{"compound": "Na2CN2", "space_group": "C2/m", "method": "PET-MAD-S 1.6 (machine-learned potential)", "E_form [eV atom⁻¹]": -0.6}
{"compound": "Ta3NbW2Ru2", "space_group": "No. 25", "system": "Va_Ru⁰, vs. pure elements, 32 atoms/cell", "method": "r²SCAN", "formation enthalpy [eV]": 2.7}
{"compound": "La3CuSiS7", "space_group": "No. 173", "system": "Ga_Si, site fraction 1/4", "method": "vdW-DF-cx", "remark": "doubtful: it includes the strain energy of another functional's geometry", "substitution energy E_sub [eV]": 1.1}
{"compound": "Cr2TaNbC4", "space_group": "No. 166", "system": "(11-20) surface plane, 4.6 Å slab", "method": "r²SCAN", "mean density of states in a window of roughly ±0.2 eV centred on E_F [states/eV per atom]": 0.484, "spin polarisation of the electronic states near the Fermi level [%]": 27.29, "maximum site-projected spin moment [μB]": 1.794}